DFT results

compound  symmetry  case  method  remark  energy of formation [eV per atom]  observed
monoclinic Zn3Cd3S5Se  Cm  -  PBE  doubtful: it includes the strain energy of another functional's geometry  -0.67  -
orthorhombic Ta2C  Pbcn  -  WC  -  -0.66  Ta2C (α, hexagonal, P-3m1): formation enthalpy -0.6827 eV/atom (298 K)
Na3Li3Bi2  P3m1  -  r2SCAN  doubtful: it includes the strain energy of another functional's geometry  -0.53  -
hexagonal ScTe  P6_3/mmc  input structure in space group P63/mmc  PBE  doubtful: it includes the strain energy of another functional's geometry  -1.15  -
A15 IrNb3  -  -  PET-MAD-S 1.6 (machine-learned potential)  -  -0.46  -
tetragonal Ti4HfN5  I4/m  -  PBEsol  doubtful: it includes the strain energy of another functional's geometry  -2.00  -
trigonal In3CuCo  P3m1  -  LDA  doubtful: it includes the strain energy of another functional's geometry  -0.02  -
orthorhombic Sn2LiB4  Amm2  -  r2SCAN+rVV10  doubtful: it includes the strain energy of another functional's geometry  0.48  -